Calculated properties

aminated (001) surface of monoclinic HfO2 with 3.8 bridging NH2 and 3.8 bridging OH groups per nm², surface Hf atom (bonded to 5 O and N, and to O of the adsorbate; 1.2 Å below the adsorbate-free surface's top heavy atom; one of 2 alike) beside reacted HCOOH (split into CHO2 (on Hf) and H (on N)), coverage 0.95 per nm² by PBEsol ΔSCF on r2SCAN+rVV10 geometries (remark: its lab check passed, but had no case like this; the surface is metastable, as it has a lower form; its calibration, in a metal, may not carry over; other products may be lower; less sure for a transition metal in a compound) => Hf 4f7/2 core-level binding energy (CLBE, from the surface's pre-adsorption vacuum level, aligned to one measured peak) 20.40 eV